Simulation summary

compound & symmetry & system & theory & remark & result \\
\hline
Bi substituting for Al at the Σ7 (321)[-111] symmetric tilt grain boundary in fcc Al & - & one Bi atom per 0.30 nm² of boundary, pulled along its normal at 0 K with the lateral lattice held, 52-site bicrystal 4.9 Å across at its narrowest with boundaries 14 Å apart, strain counted from the clean bicrystal's length & r2SCAN & a rearranged structure's, as it gave way in part first, so it may depend much on the loading steps & distance between the Al-Al neighbours that the load stretches most (at the highest stress) 5.65 Å; radius of the largest void, to the nearest nucleus (at the highest stress) 2.6 Å; largest lateral slip between neighbouring atoms (at the highest stress) 2.4 Å \\
Al3Sc & Pm-3m & L12 structure, in tension along [100], other stresses relaxed & r2SCAN & past the first instability in r2SCAN & separation of the neighboring aluminum atoms pulled apart most under tensile loading to 30% strain 3.307 Å; separation of the neighboring aluminum atoms pulled apart most under tensile loading to 32.5% strain 3.346 Å; separation of the neighboring aluminum atoms pulled apart most under tensile loading to 35% strain 3.384 Å \\